DFT results

B2TeO5 in C2/c | r2SCAN+rVV10 | C11 21.6 GPa | C12 32.8 GPa | C13 20.2 GPa | C22 79.9 GPa | C23 21.0 GPa | C33 38.9 GPa
YCoO3 in Pnma | r2SCAN+U | C44 99.8 GPa | C55 139 GPa | C66 131 GPa
C12H7LaN2O7 in Cc, #9 | r2SCAN+rVV10 | C44 11.2 GPa | C55 16.2 GPa | C66 14.0 GPa | C15 18.1 GPa | C25 -0.1 GPa | C35 1.4 GPa
BaMnS2 in P4/nmm, #129 | r2SCAN+rVV10 (remark: elastically unstable) | C11 60.7 GPa | C12 81.2 GPa | C13 21.3 GPa | C33 112 GPa | C44 15.1 GPa | C66 47.1 GPa
La3Pd5 in P-62m, #189 | DFT-r2SCAN | C11 125 GPa | C12 78.6 GPa | C13 69.0 GPa | C33 130 GPa | C44 25.1 GPa
Zr3RhPd2Al3 in P-62m, #189 | DFT-r2SCAN | C11 213 GPa | C12 101 GPa | C13 139 GPa | C33 164 GPa | C44 75.0 GPa
YTe3 in Cmcm, #63 | r2SCAN+rVV10 | C11 104 GPa | C12 12.3 GPa | C13 70.5 GPa | C22 59.5 GPa | C23 11.5 GPa | C33 107 GPa
Ba2RhPtBi4 in Amm2, #38 | r2SCAN+rVV10 | C11 95.3 GPa | C12 43.7 GPa | C13 54.2 GPa | C22 76.1 GPa | C23 38.1 GPa | C33 96.7 GPa